Relaxed structures from a DFT study of these cases:
- interstitial O in ZrSi2 (Cmcm)
- a neutral Si vacancy in ZrSi2 (Cmcm); the lowest of the inequivalent Si sites
- O trapped at a vacancy of Si in ZrSi2 (Cmcm); the lowest of the inequivalent Si sites
- a neutral Zr vacancy in ZrSi2 (Cmcm)
- O trapped at a vacancy of Zr in ZrSi2 (Cmcm)
- O migration by the interstitial mechanism in ZrSi2 (Cmcm)

They can include metastable forms, forms that only their symmetry keeps from distorting, and reference structures, such as a clean host or a free molecule. Many lattices were held, and may come from another functional. Learned potentials proposed many of the starting structures, and made any amorphous part.

A supercell (1 O, 80 Si and 40 Zr atoms), relaxed in r2SCAN:
121
Lattice="-9.219 -7.4335 -7.3321 -9.219 -7.4335 7.3321 -9.219 7.4335 7.3321" pbc="T T T"
Si -11.056 -6.673 -4.577
Si -14.752 -8.203 -2.746
Si -11.063 -8.204 -2.747
Zr -12.91 -5.861 -2.743
Zr -9.221 -5.846 -2.748
Si -14.75 -3.723 -2.747
Si -11.072 -3.723 -2.747
Si -7.375 -3.713 -2.747
Si -14.74 -11.147 -0.916
Zr -16.589 -9.018 -0.916
Zr -12.906 -9.011 -0.916
Si -14.756 -6.673 -0.916
Si -11.061 -6.674 -0.916
Si -16.589 -3.704 -0.916
Si -12.91 -3.71 -0.916
Si -9.229 -3.703 -0.916
Si -5.537 -3.695 -0.916
Zr -14.745 -1.57 -0.916
Zr -11.072 -1.572 -0.916
Zr -7.387 -1.569 -0.916
Zr -3.691 -1.571 -0.916
Zr -18.419 -13.318 0.922
Si -16.58 -11.164 0.916
Si -18.424 -8.187 0.916
Si -14.752 -8.203 0.915
Si -11.063 -8.204 0.916
Zr -12.91 -5.861 0.911
Zr -16.601 -5.849 0.914
Zr -9.221 -5.846 0.917
Si -18.443 -3.715 0.916
Si -14.75 -3.723 0.915
Si -11.072 -3.723 0.916
Si -7.375 -3.713 0.916
Si -16.584 -0.776 0.923
Si -12.908 -0.758 0.93
Si -9.233 -0.773 0.926
Si -5.541 -0.775 0.92
Si -1.841 -0.78 0.919
Zr -20.293 -9.017 2.73
Zr -16.599 -9.011 2.746
Zr -12.909 -9.005 2.748
Si -18.45 -6.665 2.747
Si -14.768 -6.671 2.743
Si -11.056 -6.673 2.745
Si -12.905 -3.714 2.741
Si -9.204 -3.718 2.74
Si -5.534 -3.704 2.75
Si -12.908 0.815 2.741
Si -18.423 -11.151 2.76
Si -14.753 -11.137 2.751
Si -20.276 -3.704 2.751
Si -16.593 -3.72 2.754
Zr -18.44 -1.575 2.75
Zr -14.745 -1.577 2.768
Zr -11.074 -1.583 2.77
Zr -7.38 -1.577 2.755
Zr -3.69 -1.571 2.753
Si -16.589 0.77 2.751
Si -9.231 0.768 2.754
Si -5.549 0.763 2.758
Si -14.824 -3.767 4.537
Si -10.99 -3.771 4.541
Si -22.127 -8.192 4.57
Si -18.452 -8.207 4.574
Si -14.76 -8.209 4.581
Si -11.061 -8.214 4.581
Zr -23.967 -5.859 4.587
Zr -20.286 -5.858 4.587
Zr -16.617 -5.885 4.577
Zr -12.914 -5.882 4.554
Zr -9.2 -5.885 4.578
Si -22.126 -3.722 4.589
Si -18.45 -3.731 4.58
Si -7.361 -3.731 4.584
Si -9.206 -0.753 4.584
Si -16.622 -0.747 4.58
Si -12.912 -0.67 4.563
Zr -14.762 1.607 4.579
Zr -11.059 1.607 4.58
Zr -7.382 1.585 4.586
Si -12.909 3.723 4.576
Si -9.224 3.718 4.585
Si -25.803 -6.686 6.416
Si -22.126 -6.676 6.416
Si -18.451 -6.686 6.416
Si -14.763 -6.672 6.416
Si -11.062 -6.681 6.416
Si -12.661 -4.043 6.417
Si -20.287 -3.714 6.416
Si -16.573 -3.729 6.416
Si -9.18 -3.736 6.416
O -12.952 -2.436 6.418
Zr -18.44 -1.589 6.416
Zr -14.866 -1.551 6.416
Zr -10.982 -1.586 6.416
Si -16.61 0.777 6.416
Si -12.911 0.783 6.416
Si -9.217 0.763 6.416
Si -11.058 3.738 6.416
Zr -9.213 5.866 6.416
Zr -23.967 -5.859 8.245
Zr -20.286 -5.858 8.246
Si -22.126 -3.722 8.244
Zr -16.617 -5.885 8.256
Zr -12.914 -5.882 8.278
Si -14.824 -3.767 8.296
Si -10.99 -3.771 8.292
Si -18.45 -3.731 8.252
Si -16.622 -0.747 8.252
Si -12.912 -0.67 8.27
Zr -14.762 1.608 8.253
Zr -11.059 1.607 8.253
Si -12.909 3.723 8.257
Si -20.276 -3.704 10.082
Si -16.593 -3.72 10.079
Si -12.905 -3.714 10.091
Zr -18.44 -1.575 10.082
Zr -14.746 -1.577 10.064
Si -16.589 0.771 10.082
Si -12.908 0.815 10.092
Si -16.584 -0.776 11.909

A supercell (1 O, 80 Si and 40 Zr atoms), relaxed in r2SCAN:
121
Lattice="-9.219 -7.4335 -7.3321 -9.219 -7.4335 7.3321 -9.219 7.4335 7.3321" pbc="T T T"
Si -11.063 -6.679 -4.572
Si -14.761 -8.206 -2.749
Si -11.063 -8.215 -2.747
Zr -12.911 -5.869 -2.746
Zr -9.215 -5.869 -2.746
Si -14.737 -3.722 -2.745
Si -11.063 -3.735 -2.737
Si -7.39 -3.722 -2.745
Si -14.753 -11.144 -0.919
Zr -16.614 -9.015 -0.928
Zr -12.914 -9.01 -0.919
Si -14.761 -6.677 -0.918
Si -11.064 -6.678 -0.92
Si -16.599 -3.702 -0.917
Si -12.909 -3.716 -0.918
Si -9.218 -3.716 -0.918
Si -5.528 -3.702 -0.917
Zr -14.748 -1.576 -0.922
Zr -11.063 -1.579 -0.911
Zr -7.379 -1.576 -0.922
Zr -3.689 -1.574 -0.915
Zr -18.431 -13.311 0.941
Si -16.59 -11.165 0.936
Si -18.438 -8.182 0.918
Si -14.765 -8.215 0.909
Si -11.063 -8.211 0.911
Zr -16.598 -5.85 0.923
Zr -12.917 -5.882 0.899
Zr -9.21 -5.882 0.899
Si -18.434 -3.718 0.922
Si -14.739 -3.734 0.919
Si -7.388 -3.734 0.919
Si -16.587 -0.779 0.921
Si -5.54 -0.779 0.921
Si -1.844 -0.78 0.926
Si -12.92 -0.744 0.903
Si -9.207 -0.744 0.903
Si -11.063 -3.73 0.964
Zr -16.604 -9.007 2.75
Zr -12.911 -9.009 2.743
Si -14.762 -6.682 2.74
Si -11.063 -6.671 2.742
Si -12.969 -3.748 2.683
Si -9.158 -3.748 2.683
Zr -11.064 -1.493 2.667
Si -12.918 0.824 2.723
Si -9.209 0.824 2.723
Si -18.438 -11.151 2.767
Si -14.749 -11.134 2.751
Zr -20.282 -9.012 2.755
Si -18.435 -6.661 2.755
Si -20.282 -3.71 2.754
Si -16.598 -3.711 2.751
Si -5.529 -3.711 2.751
Zr -18.434 -1.578 2.753
Zr -14.737 -1.578 2.755
Zr -7.39 -1.578 2.755
Zr -3.693 -1.578 2.753
Si -16.587 0.756 2.752
Si -5.54 0.756 2.752
O -11.062 -2.475 4.518
Si -22.124 -8.198 4.584
Si -18.441 -8.198 4.584
Si -14.758 -8.213 4.581
Si -11.063 -8.21 4.576
Zr -23.967 -5.863 4.581
Zr -20.283 -5.86 4.582
Zr -16.598 -5.862 4.581
Zr -12.928 -5.876 4.58
Zr -9.198 -5.876 4.58
Si -22.127 -3.725 4.581
Si -18.438 -3.725 4.581
Si -14.759 -3.725 4.585
Si -7.368 -3.725 4.585
Si -16.585 -0.772 4.583
Si -12.958 -0.625 4.576
Si -9.169 -0.625 4.576
Zr -14.759 1.599 4.584
Zr -11.063 1.589 4.581
Zr -7.368 1.599 4.584
Si -12.908 3.72 4.584
Si -9.22 3.72 4.584
Si -11.063 -4.057 4.879
Si -25.808 -6.685 6.421
Si -22.131 -6.654 6.407
Si -18.434 -6.654 6.407
Si -14.757 -6.685 6.421
Si -11.063 -6.689 6.42
Si -20.282 -3.708 6.41
Si -16.593 -3.71 6.413
Zr -18.432 -1.577 6.413
Zr -14.732 -1.581 6.404
Si -16.585 0.756 6.415
Si -12.917 0.819 6.433
Si -9.21 0.819 6.433
Si -11.063 3.73 6.417
Zr -9.219 5.859 6.417
Si -12.956 -3.751 6.494
Si -9.171 -3.751 6.495
Zr -11.063 -1.536 6.456
Zr -23.974 -5.846 8.241
Zr -20.283 -5.839 8.234
Zr -16.591 -5.846 8.24
Si -22.134 -3.715 8.242
Si -18.431 -3.715 8.242
Si -16.581 -0.782 8.242
Zr -12.915 -5.878 8.273
Si -14.757 -3.731 8.269
Si -11.064 -3.742 8.281
Si -12.909 -0.749 8.25
Zr -14.748 1.583 8.255
Zr -11.063 1.583 8.256
Si -12.912 3.716 8.254
Si -20.282 -3.702 10.077
Si -16.597 -3.701 10.082
Si -12.908 -3.718 10.099
Zr -18.435 -1.576 10.075
Zr -14.742 -1.574 10.082
Si -16.584 0.751 10.072
Si -12.911 0.772 10.087
Si -16.588 -0.779 11.913

A supercell (1 O, 79 Si and 40 Zr atoms), relaxed in r2SCAN:
120
Lattice="-9.219 -7.4335 -7.3321 -9.219 -7.4335 7.3321 -9.219 7.4335 7.3321" pbc="T T T"
O -11.063 -8.256 -5.545
Si -11.063 -6.73 -4.723
Si -14.726 -8.201 -2.756
Zr -12.889 -5.87 -2.778
Zr -9.236 -5.87 -2.778
Si -11.063 -3.724 -2.767
Si -11.063 -8.124 -2.674
Si -14.746 -3.725 -2.749
Si -7.38 -3.726 -2.749
Si -14.757 -11.15 -0.908
Zr -16.584 -8.996 -0.921
Zr -12.909 -9.015 -0.899
Si -14.734 -6.666 -0.926
Si -11.063 -6.64 -0.888
Si -16.605 -3.711 -0.924
Si -12.907 -3.713 -0.925
Si -9.219 -3.713 -0.925
Si -5.521 -3.712 -0.924
Zr -14.767 -1.581 -0.91
Zr -11.063 -1.581 -0.913
Zr -7.358 -1.581 -0.91
Zr -3.68 -1.581 -0.947
Zr -18.414 -13.218 0.885
Si -16.594 -11.148 0.907
Si -18.43 -8.212 0.911
Si -14.749 -8.193 0.919
Si -11.063 -8.194 0.922
Zr -16.591 -5.862 0.918
Zr -12.909 -5.857 0.922
Zr -9.217 -5.857 0.922
Si -18.47 -3.723 0.91
Si -14.759 -3.727 0.917
Si -11.063 -3.722 0.918
Si -7.366 -3.727 0.917
Si -16.671 -0.766 0.916
Si -12.92 -0.775 0.917
Si -9.206 -0.775 0.917
Si -5.454 -0.766 0.916
Si -18.446 -11.133 2.739
Si -14.754 -11.147 2.747
Si -11.063 -6.661 2.731
Si -16.61 -3.714 2.75
Zr -14.779 -1.575 2.743
Zr -11.063 -1.573 2.743
Zr -7.346 -1.575 2.743
Si -16.618 0.77 2.746
Si -12.915 0.764 2.748
Si -9.21 0.764 2.748
Si -5.508 0.77 2.746
Zr -20.282 -8.989 2.752
Zr -16.589 -9.003 2.752
Zr -12.9 -9.012 2.759
Si -18.433 -6.671 2.752
Si -14.744 -6.666 2.757
Si -20.282 -3.796 2.775
Si -12.912 -3.705 2.754
Si -9.213 -3.705 2.754
Si -5.515 -3.714 2.75
Zr -18.518 -1.617 2.782
Zr -3.607 -1.617 2.782
Si -22.133 -8.211 4.585
Si -18.431 -8.211 4.586
Si -14.74 -8.218 4.584
Si -11.063 -8.148 4.583
Zr -23.972 -5.868 4.583
Zr -20.282 -5.886 4.596
Zr -16.592 -5.868 4.583
Zr -12.889 -5.858 4.591
Zr -9.237 -5.858 4.591
Si -22.129 -3.744 4.592
Si -18.435 -3.744 4.592
Si -14.749 -3.723 4.58
Si -11.063 -3.714 4.581
Si -7.377 -3.724 4.58
Si -16.619 -0.768 4.576
Si -12.917 -0.772 4.576
Si -9.208 -0.771 4.576
Zr -14.759 1.566 4.574
Zr -11.063 1.56 4.576
Zr -7.366 1.566 4.574
Si -12.909 3.706 4.586
Si -9.216 3.706 4.587
Si -25.82 -6.675 6.406
Si -22.133 -6.678 6.42
Si -18.43 -6.678 6.42
Si -14.743 -6.675 6.406
Si -20.282 -3.72 6.427
Si -16.588 -3.716 6.424
Si -12.907 -3.693 6.401
Si -9.219 -3.694 6.401
Zr -18.435 -1.581 6.433
Zr -14.761 -1.562 6.411
Zr -11.062 -1.552 6.406
Si -16.61 0.768 6.406
Si -12.915 0.768 6.41
Si -9.211 0.768 6.409
Si -11.063 3.729 6.428
Zr -9.227 5.852 6.385
Si -11.063 -6.815 6.503
Zr -23.981 -5.866 8.249
Zr -16.582 -5.866 8.248
Zr -12.931 -5.784 8.218
Si -14.751 -3.715 8.239
Si -11.063 -3.692 8.238
Si -12.915 -0.778 8.243
Zr -11.063 1.539 8.241
Zr -14.753 1.571 8.25
Si -12.874 3.71 8.242
Zr -20.282 -5.872 8.252
Si -22.128 -3.735 8.253
Si -18.436 -3.735 8.253
Si -16.595 -0.759 8.251
Si -20.282 -3.717 10.087
Si -16.59 -3.713 10.079
Si -12.898 -3.7 10.071
Zr -18.444 -1.579 10.091
Zr -14.755 -1.569 10.084
Si -16.6 0.768 10.09
Si -12.912 0.762 10.084
Si -16.604 -0.785 11.916

A supercell (1 O, 80 Si and 39 Zr atoms), relaxed in r2SCAN:
120
Lattice="-9.219 -7.4335 -7.3321 -9.219 -7.4335 7.3321 -9.219 7.4335 7.3321" pbc="T T T"
Si -11.062 -6.74 -4.642
Si -11.062 -8.173 -2.761
Zr -12.9 -5.867 -2.763
Zr -9.237 -5.862 -2.759
Si -14.743 -3.726 -2.755
Si -11.067 -3.722 -2.755
Si -14.75 -8.189 -2.746
Si -7.386 -3.725 -2.745
Si -14.757 -11.142 -0.91
Zr -16.593 -8.994 -0.913
Zr -12.901 -9.006 -0.918
Si -14.747 -6.66 -0.917
Si -11.067 -6.658 -0.917
Si -16.586 -3.716 -0.918
Si -12.897 -3.713 -0.92
Si -9.205 -3.71 -0.92
Si -5.43 -3.644 -0.905
Zr -14.751 -1.578 -0.916
Zr -11.055 -1.571 -0.916
Zr -7.354 -1.578 -0.915
Si -2.094 -1.014 0.69
Si -5.389 -0.892 0.84
Zr -18.428 -13.263 0.915
Si -16.604 -11.151 0.926
Si -18.431 -8.206 0.925
Si -14.741 -8.194 0.918
Si -11.057 -8.179 0.914
Zr -16.579 -5.871 0.924
Zr -12.908 -5.86 0.924
Zr -9.223 -5.852 0.913
Si -18.399 -3.748 0.914
Si -14.742 -3.725 0.919
Si -11.066 -3.717 0.918
Si -7.387 -3.723 0.913
Si -16.599 -0.758 0.911
Si -12.906 -0.766 0.92
Si -9.202 -0.762 0.917
Si -14.751 -11.154 2.74
Zr -12.886 -9.01 2.74
Si -16.605 -3.71 2.747
Si -9.207 -3.7 2.744
Zr -18.483 -1.572 2.694
Zr -14.758 -1.568 2.743
Zr -11.061 -1.565 2.748
Zr -7.36 -1.56 2.739
Si -5.538 0.7 2.708
Si -16.603 0.775 2.748
Si -12.915 0.782 2.75
Si -18.429 -11.14 2.757
Zr -20.281 -9 2.753
Zr -16.574 -8.996 2.765
Si -18.434 -6.662 2.754
Si -14.752 -6.733 2.794
Si -11.048 -6.651 2.751
Si -20.282 -3.72 2.773
Si -12.913 -3.708 2.761
Si -5.551 -3.728 2.779
Zr -3.685 -1.587 2.77
Si -9.221 0.777 2.75
Si -22.126 -8.207 4.582
Si -18.421 -8.201 4.584
Si -11.139 -8.127 4.605
Zr -23.981 -5.858 4.592
Zr -20.278 -5.868 4.593
Zr -16.59 -5.859 4.594
Zr -12.906 -5.843 4.575
Zr -9.211 -5.825 4.593
Si -22.127 -3.733 4.596
Si -18.437 -3.721 4.571
Si -14.754 -3.716 4.585
Si -11.063 -3.708 4.586
Si -7.387 -3.712 4.585
Si -16.618 -0.772 4.564
Si -12.914 -0.758 4.58
Si -9.216 -0.766 4.581
Zr -14.766 1.574 4.583
Zr -11.081 1.604 4.582
Zr -7.369 1.572 4.58
Si -12.971 3.728 4.564
Si -9.217 3.712 4.599
Si -14.605 -8.319 4.661
Si -14.712 -6.753 6.415
Si -25.815 -6.671 6.415
Si -22.13 -6.674 6.416
Si -18.43 -6.665 6.415
Si -11.066 -6.679 6.447
Si -20.28 -3.716 6.416
Si -16.596 -3.707 6.415
Si -12.911 -3.701 6.417
Si -9.221 -3.691 6.422
Zr -18.447 -1.574 6.408
Zr -14.765 -1.564 6.412
Zr -11.066 -1.558 6.418
Si -16.612 0.764 6.407
Si -12.925 0.776 6.421
Si -9.225 0.78 6.421
Zr -9.159 5.88 6.403
Si -11.209 3.605 6.465
O -11.33 5.27 6.674
Zr -23.976 -5.858 8.247
Zr -20.276 -5.866 8.24
Zr -16.593 -5.86 8.238
Si -22.123 -3.728 8.247
Si -14.752 -3.724 8.245
Si -11.064 -3.712 8.25
Zr -12.91 -5.859 8.253
Si -18.438 -3.726 8.253
Si -16.611 -0.767 8.252
Si -12.915 -0.766 8.253
Zr -14.781 1.557 8.258
Zr -11.081 1.591 8.266
Si -13.019 3.67 8.336
Si -20.277 -3.713 10.061
Si -16.602 -3.711 10.082
Si -12.909 -3.717 10.07
Zr -18.457 -1.565 10.097
Zr -14.756 -1.573 10.082
Si -16.607 0.775 10.086
Si -12.924 0.774 10.088
Si -16.589 -0.758 11.91

A supercell (1 O, 80 Si and 39 Zr atoms), relaxed in r2SCAN:
120
Lattice="-9.219 -7.4335 -7.3321 -9.219 -7.4335 7.3321 -9.219 7.4335 7.3321" pbc="T T T"
Si -11.033 -6.635 -4.571
Zr -12.915 -5.867 -2.762
Si -14.752 -3.724 -2.755
Si -7.41 -3.734 -2.779
Si -14.745 -8.187 -2.736
Si -11.034 -8.171 -2.719
Zr -9.223 -5.85 -2.74
Si -11.071 -3.72 -2.75
Si -5.633 -3.756 -1.038
Si -14.752 -11.146 -0.909
Zr -16.592 -9 -0.918
Zr -12.902 -9.011 -0.898
Si -14.751 -6.658 -0.908
Si -11.064 -6.642 -0.898
Si -16.602 -3.713 -0.912
Si -12.909 -3.718 -0.911
Si -9.222 -3.714 -0.911
Zr -14.754 -1.576 -0.914
Zr -11.054 -1.574 -0.913
Zr -7.381 -1.579 -0.924
O -3.992 -2.101 0.708
Si -5.331 -0.995 0.779
Zr -18.426 -13.276 0.907
Si -16.588 -11.152 0.924
Si -18.432 -8.191 0.92
Si -14.752 -8.197 0.921
Si -11.055 -8.19 0.926
Zr -16.58 -5.863 0.925
Zr -12.908 -5.873 0.939
Zr -9.231 -5.865 0.929
Si -18.414 -3.715 0.916
Si -14.744 -3.727 0.927
Si -11.07 -3.727 0.928
Si -7.4 -3.721 0.909
Si -16.601 -0.765 0.918
Si -12.903 -0.774 0.919
Si -9.197 -0.754 0.915
Si -1.861 -0.678 0.924
Si -14.755 -11.155 2.733
Si -18.444 -11.136 2.74
Zr -20.282 -8.998 2.749
Zr -12.909 -9.024 2.742
Si -18.438 -6.646 2.747
Zr -18.441 -1.563 2.749
Zr -11.051 -1.569 2.747
Zr -7.334 -1.575 2.719
Si -5.524 0.65 2.66
Si -16.605 0.764 2.749
Si -12.905 0.773 2.744
Zr -16.585 -8.997 2.761
Si -14.759 -6.737 2.796
Si -11.055 -6.736 2.805
Si -20.285 -3.703 2.764
Si -16.594 -3.713 2.753
Si -12.905 -3.718 2.765
Si -9.213 -3.708 2.752
Si -5.54 -3.731 2.803
Zr -14.753 -1.572 2.751
Si -9.21 0.776 2.752
Zr -3.643 -1.525 2.87
Si -22.125 -8.198 4.583
Si -18.433 -8.183 4.58
Zr -23.973 -5.867 4.597
Zr -20.283 -5.857 4.582
Zr -16.592 -5.862 4.602
Zr -12.91 -5.864 4.581
Zr -9.216 -5.849 4.592
Si -22.117 -3.729 4.59
Si -18.443 -3.723 4.572
Si -14.754 -3.723 4.594
Si -11.059 -3.718 4.59
Si -7.367 -3.722 4.569
Si -16.601 -0.777 4.584
Si -12.904 -0.763 4.577
Si -9.201 -0.765 4.576
Zr -14.769 1.558 4.558
Zr -11.06 1.581 4.576
Zr -7.359 1.57 4.573
Si -9.202 3.702 4.579
Si -14.622 -8.32 4.661
Si -11.199 -8.321 4.676
Si -12.921 3.786 4.669
Si -14.703 -6.784 6.448
Si -25.817 -6.666 6.417
Si -22.123 -6.673 6.418
Si -18.44 -6.657 6.413
Si -11.093 -6.714 6.401
Si -20.27 -3.713 6.425
Si -16.586 -3.703 6.416
Si -12.909 -3.706 6.417
Si -9.221 -3.698 6.416
Zr -18.431 -1.571 6.428
Zr -14.75 -1.56 6.417
Zr -11.058 -1.558 6.414
Si -16.601 0.763 6.42
Si -12.913 0.782 6.405
Si -9.211 0.783 6.414
Si -11.041 3.747 6.354
Zr -9.232 5.866 6.43
Si -12.967 3.664 7.93
Zr -23.975 -5.868 8.243
Zr -20.276 -5.868 8.247
Zr -16.613 -5.835 8.24
Si -14.753 -3.714 8.242
Si -11.059 -3.712 8.239
Si -12.906 -0.751 8.248
Zr -14.757 1.609 8.235
Zr -11.069 1.622 8.236
Zr -12.901 -5.85 8.265
Si -22.123 -3.738 8.257
Si -18.435 -3.729 8.262
Si -16.6 -0.775 8.261
Si -20.278 -3.719 10.073
Si -16.587 -3.709 10.085
Si -12.912 -3.709 10.076
Zr -18.452 -1.567 10.102
Zr -14.751 -1.563 10.087
Si -16.595 0.772 10.087
Si -12.91 0.779 10.08
Si -16.609 -0.766 11.92

A supercell (1 O, 80 Si and 39 Zr atoms), relaxed in r2SCAN:
120
Lattice="-9.219 -7.4335 -7.3321 -9.219 -7.4335 7.3321 -9.219 7.4335 7.3321" pbc="T T T"
Si -11.048 -6.737 -4.622
Zr -12.913 -5.87 -2.766
Zr -9.223 -5.857 -2.761
Si -14.745 -3.726 -2.757
Si -11.075 -3.725 -2.763
Si -7.413 -3.687 -2.793
Si -14.765 -8.172 -2.736
Si -11.032 -8.168 -2.717
Zr -7.472 -1.546 -0.955
Si -14.755 -11.142 -0.918
Zr -16.599 -9.005 -0.921
Zr -12.903 -9 -0.906
Si -14.748 -6.647 -0.907
Si -11.061 -6.64 -0.904
Si -16.59 -3.712 -0.918
Si -12.91 -3.718 -0.917
Si -9.237 -3.708 -0.922
Si -5.678 -3.697 -0.947
Zr -14.754 -1.573 -0.917
Zr -11.071 -1.569 -0.92
O -4.535 -2.604 -0.151
Si -5.245 -1.133 0.737
Zr -18.432 -13.298 0.902
Si -16.602 -11.162 0.918
Si -18.445 -8.183 0.915
Si -14.759 -8.188 0.911
Si -11.053 -8.189 0.918
Zr -16.586 -5.858 0.925
Zr -12.907 -5.868 0.939
Zr -9.222 -5.858 0.925
Si -18.413 -3.709 0.918
Si -14.744 -3.726 0.926
Si -11.068 -3.725 0.921
Si -7.385 -3.711 0.894
Si -1.988 -0.93 0.872
Si -16.598 -0.755 0.921
Si -12.91 -0.767 0.919
Si -9.217 -0.75 0.92
Si -18.453 -11.151 2.728
Si -14.761 -11.133 2.724
Zr -20.291 -9.005 2.738
Zr -16.608 -8.99 2.738
Zr -12.914 -9.013 2.726
Si -18.451 -6.629 2.736
Zr -11.059 -1.576 2.749
Zr -7.336 -1.575 2.71
Si -5.544 0.663 2.685
Si -12.907 0.78 2.748
Si -14.764 -6.725 2.786
Si -11.053 -6.732 2.795
Si -20.238 -3.688 2.791
Si -16.594 -3.717 2.757
Si -12.907 -3.727 2.774
Si -9.213 -3.707 2.753
Si -5.502 -3.705 2.751
Zr -18.431 -1.558 2.758
Zr -14.751 -1.574 2.753
Si -16.583 0.79 2.753
Si -9.214 0.778 2.752
Zr -3.649 -1.552 2.879
Si -14.67 -8.308 4.635
Si -22.13 -8.196 4.575
Si -18.464 -8.165 4.561
Zr -23.973 -5.859 4.582
Zr -20.281 -5.857 4.587
Zr -16.593 -5.872 4.603
Zr -12.918 -5.89 4.586
Zr -9.22 -5.866 4.595
Si -22.123 -3.725 4.61
Si -18.418 -3.726 4.59
Si -14.747 -3.734 4.595
Si -11.065 -3.736 4.592
Si -7.382 -3.718 4.57
Si -16.584 -0.753 4.585
Si -12.905 -0.759 4.579
Si -9.204 -0.772 4.569
Zr -14.723 1.627 4.584
Zr -11.047 1.563 4.57
Zr -7.358 1.57 4.577
Si -12.836 3.745 4.551
Si -9.207 3.702 4.592
Si -11.188 -8.325 4.65
Si -11.1 -6.793 6.434
Si -25.81 -6.666 6.41
Si -22.128 -6.67 6.414
Si -18.454 -6.652 6.412
Si -20.271 -3.711 6.424
Si -16.582 -3.716 6.425
Si -12.911 -3.73 6.417
Si -9.223 -3.714 6.41
Zr -18.423 -1.568 6.424
Zr -14.747 -1.568 6.416
Zr -11.059 -1.573 6.407
Si -16.588 0.786 6.419
Si -12.899 0.782 6.406
Si -9.212 0.778 6.411
Si -11.041 3.759 6.364
Zr -9.22 5.862 6.42
Si -14.725 -6.843 6.47
Zr -23.972 -5.861 8.241
Zr -20.28 -5.864 8.245
Zr -16.606 -5.857 8.24
Si -22.125 -3.729 8.241
Si -14.749 -3.729 8.244
Si -11.074 -3.736 8.236
Si -12.904 -0.746 8.241
Zr -14.751 1.588 8.248
Zr -11.068 1.633 8.225
Zr -12.912 -5.893 8.257
Si -18.418 -3.728 8.255
Si -16.595 -0.763 8.257
Si -12.85 3.816 8.343
Si -20.285 -3.724 10.073
Si -16.588 -3.717 10.08
Si -12.91 -3.729 10.063
Zr -18.443 -1.572 10.094
Zr -14.751 -1.571 10.076
Si -16.592 0.779 10.082
Si -12.902 0.783 10.075
Si -16.602 -0.763 11.912
